Calculated properties

Ru(0001) slab with H adatoms in threefold fcc sites at full monolayer coverage, Ru atom (bonded to 4 O) of intact adsorbed RuO4, surface coverage 0.99 nm⁻² by r2SCAN on r2SCAN+rVV10 geometries (remark: at best metastable, as a reacted form is lower) → ground-state QTAIM charge of Ru 2.01 e, Ru Bader charge (core-hole state, incl. hole charge) 1.51 e, adsorbate's uptake of Bader electrons in response to core ionisation (overstates the charge transfer) 1.10